Simulation summary

compound  symmetry  system  functional  remark  magnetization M [μ_B/atom]  observed
NiPt  R-3m, No. 166  (11-20) in-plane biaxial strain of +1%  DFT (PBEsol)  -  0.48  unstrained NiPt (disordered, Fm-3m): saturation moment per atom 0.25 μB (disordered, vibrating sample magnetometer)
Pd3FeCu2  P4/mmm  -  r2SCAN+SOC  -  0.66  -
CuMoO4-III  P-1  -  HSE12  not the ground state  0.17  -
FeMnSe2  P-4m2, No. 115  -  rVV10+SOC  doubtful: the run may have ended in a false, metastable or unconverged electronic or spin state  0.85  -